First-principles data

* rhombohedral VHf2TaC4 (No. 166), v(V)⁰ defect, 32-atom supercell: HSE06 electronic density of states near the Fermi level (within about 0.4 eV) 0.208 states/eV per atom
* V2W3N5 (P-6m2), Ti substituting for V, 1 in 8: r2SCAN+D3(BJ) (remark: doubtful: the cells may differ in a second way, such as a distortion that only some of them made, so their differences needn't come from the stated change) electronic density of states near the Fermi level (within about 0.4 eV) 0.335 states/eV per atom
* monoclinic CdSnAsSb (No. 8): sX-LDA electronic density of states near the Fermi level (within about 0.4 eV) 0.067 states/eV per atom
* tetragonal Au2Ag (No. 141): N12 electronic density of states near the Fermi level (within about 0.4 eV) 0.300 states/eV per atom